Calculated properties

crystal; space group; theory; remark; result
GaAlB₂P₄; Cm; DFT (PBEsol); -; "directional harmonic mean hole mass ⟨1/m_h*⟩⁻¹ 0.291 m_e; VRH shear modulus G 79.95 GPa; polycrystalline Young's modulus (Hill) 195.1 GPa; VRH Poisson's ratio 0.220; H_V (empirical estimate) 12.07 GPa"
YGaSe₃; P3m1; r2SCAN+D3(BJ); -; directional harmonic mean hole mass ⟨1/m_h*⟩⁻¹ 0.530 m_e
NaAuHPS4; P1; r2SCAN+SOC; -; directional harmonic mean hole mass ⟨1/m_h*⟩⁻¹ 2.037 m_e
CdMn₂SnO₆; R3; DFT (PBEsol); doubtful; directional harmonic mean hole mass ⟨1/m_h*⟩⁻¹ 0.725 m_e
In₂Ga₂TeS₅; Cm; r2SCAN+D3(BJ); -; "directional harmonic mean hole mass ⟨1/m_h*⟩⁻¹ 0.482 m_e; highest Gamma-point phonon wavenumber of the calculated cell 392.3 cm^-1; ΔE_mix vs. Cmc21 InGaTe₃ and Cmc21 InGaS₃ 14.15 meV per atom"
Ca₂MgCdO₄; Cmmm; r2SCAN meta-GGA; doubtful; directional harmonic mean hole mass ⟨1/m_h*⟩⁻¹ 1.087 m_e
Zn₂SCl₂; P-3m1; r2SCAN+D3(BJ); doubtful; directional harmonic mean hole mass ⟨1/m_h*⟩⁻¹ 0.611 m_e
LiInS₂; P-3m1; TASK; doubtful; directional harmonic mean hole mass ⟨1/m_h*⟩⁻¹ 0.657 m_e
BaSrAl₄S₄Se₄; C222; DFT-LDA; -; "directional harmonic mean hole mass ⟨1/m_h*⟩⁻¹ 0.783 m_e; ΔE_mix vs. Cccm BaAl₂S₂Se₂ and Cccm SrAl₂S₂Se₂ 2.909 meV per atom"
Sc2YAlO6; R-3; DFT (PBEsol); doubtful; directional harmonic mean hole mass ⟨1/m_h*⟩⁻¹ 1.460 m_e
Cd₄Zn₂S₃Se₃; P3m1; DFT-LDA; -; directional harmonic mean hole mass ⟨1/m_h*⟩⁻¹ 0.243 m_e
Cs₂HgSe; Fm-3m; DFT (PBEsol); doubtful; directional harmonic mean hole mass ⟨1/m_h*⟩⁻¹ 0.878 m_e
SnAsS₃; R-3; mBEEF; -; directional harmonic mean hole mass ⟨1/m_h*⟩⁻¹ 0.792 m_e
In₂SnTeO₈; Cmmm; mBJ; -; directional harmonic mean hole mass ⟨1/m_h*⟩⁻¹ 2.019 m_e
CdAl₂O₄; Pnma; MGGAC; doubtful; directional harmonic mean hole mass ⟨1/m_h*⟩⁻¹ 3.021 m_e
NaAlSeS; C2; DFT-LDA; doubtful: it relaxed to a cell whose proportions differ from the given one's by over 8%; "directional harmonic mean hole mass ⟨1/m_h*⟩⁻¹ 0.586 m_e; VRH shear modulus G 14.80 GPa; polycrystalline Young's modulus (Hill) 37.50 GPa; highest Gamma-point phonon wavenumber of the calculated cell 476.4 cm^-1; ΔE_mix vs. C2/c NaAlSe₂ and C2/c NaAlS₂ 6.434 meV per atom; VRH Poisson's ratio 0.267"